Computed values

Formula	Space group	Case	Functional	Remark	Result
Cd5Se4S	P3m1	S vacancy, site 1b at 1/3 2/3 0.02	r2SCAN+rVV10 with HSE06 band edges	further charges may be stable	(0/2+) charge transition level above the VBM 0.68 eV; (0/2+) charge transition level below the CBM 0.89 eV
hexagonal delafossite copper scandium oxide	-	substitutional N impurity at the O site (N_O)	r2SCAN with HSE06 band edges	further charges may be stable	(−/0) charge transition level above the VBM 0.80 eV; (−/0) charge transition level below the CBM 2.86 eV
Ag2Al2Te3Se	C2	Ag vacancy	HSE	-	(−/0) charge transition level above the VBM 0.06 eV; (−/0) charge transition level below the CBM 2.00 eV
K₂ThSeS₂	C2/m, no. 12	Se vacancy (V_Se)	HSE	further charges may be stable	(+/2+) charge transition level above the VBM 2.13 eV; (+/2+) charge transition level below the CBM 1.53 eV; (0/+) charge transition level above the VBM 3.05 eV; (0/+) charge transition level below the CBM 0.62 eV
AgHg₂GaS₄	I4̄2m, no. 121	substitutional Li impurity at the Hg site (Li_Hg)	r2SCAN with HSE06 band edges	-	(0/+) charge transition level above the VBM 0.04 eV; (0/+) charge transition level below the CBM 1.15 eV; (−/0) charge transition level above the VBM 0.16 eV; (−/0) charge transition level below the CBM 1.03 eV
CuMg₂AlSe₄	I4̄2m, no. 121	Cu vacancy (V_Cu)	r2SCAN with HSE06 band edges	further charges may be stable	(−/0) charge transition level above the VBM 0.48 eV; (−/0) charge transition level below the CBM 2.23 eV
BaGeSiS₄	P2₁/m, no. 11	substitutional Fe impurity at the Ge site (Fe_Ge)	HSE	further charges may be stable	(0/+) charge transition level above the VBM 0.55 eV; (0/+) charge transition level below the CBM 2.85 eV; (−/0) charge transition level above the VBM 2.96 eV; (−/0) charge transition level below the CBM 0.44 eV
Ag₂BiSbSe₄	Imma, no. 74	substitutional Te impurity at the Sb site (Te_Sb)	DD-RSH-CAM	further charges may be stable	(0/+) charge transition level above the VBM 0.39 eV; (0/+) charge transition level below the CBM 0.23 eV